First-principles data

compound & symmetry & theory & result \\
\hline
CaBiO2Br & P21/m & DFT (r2SCAN) & Bi 6s PDOS per atom integrated over occupied states 1.7; occupied Bi 6s band center relative to the valence band maximum -8.14 eV; Bi 6p PDOS per atom integrated over occupied states 1.5; occupied Bi 6p band center relative to the valence band maximum -3.06 eV; O 2p PDOS per atom integrated over occupied states 5.1; occupied O 2p band center relative to the valence band maximum -2.00 eV \\
TlH$_2$I$_4$ & P1 & r2SCAN+rVV10 & Tl 6s PDOS per atom integrated over occupied states 1.6; occupied Tl 6s band center relative to the valence band maximum -4.72 eV; Tl 6p PDOS per atom integrated over occupied states 1.3; H 1s PDOS per atom integrated over occupied states 0.6; occupied H 1s band center relative to the valence band maximum -4.71 eV; I 5p PDOS per atom integrated over occupied states 5.2 \\